DFT results

r2SCAN + T-matrix predicts that the O interstitial in zinc-blende AlAs (q = -2) (remark: not checked against measurements; the defect's scattering is probably a little low; a charged defect's resonance can depend on the cell's size) has a first (lowest) phonon-scattering resonance frequency, from phase shifts, whether sharp or broad of 3.7 THz.
HSE06 (partly with r2SCAN force constants) + T-matrix gives the Zn interstitial in bixbyite In2O3 (q = +2) (remark: not checked against measurements; the defect's scattering is probably a little low; a charged defect's resonance can depend on the cell's size) a first (lowest) phonon-scattering resonance frequency, from phase shifts, whether sharp or broad of 2.1 THz.